DFT results

[a dielectric-dependent hybrid+SOC] NaNbO3/LaAl0.25Sc0.75O3 interface, pseudomorphic on NaNbO3(001) (remark: this method failed a lab check: barrier for electrons): conduction band discontinuity ΔEc (positive if higher in LaAl0.25Sc0.75O3) = 2.949 eV